Task: estimate the derived from diffusion Monte Carlo on cohesion (with LDA's fixed nodes) and from the RPA on formation and cohesion (on r2SCAN's orbitals) result for P4O7Se (P-1).
Answer: RPA underbinding in the cohesive energy 0.20 eV atom⁻¹

Q: What does derived from diffusion Monte Carlo on cohesion (with LDA's fixed nodes) and from the RPA on formation and cohesion (on r2SCAN's orbitals) give for Al5Sb3Te3 (Pmm2)?
A: The RPA underbinding in the cohesive energy is 0.14 eV atom⁻¹.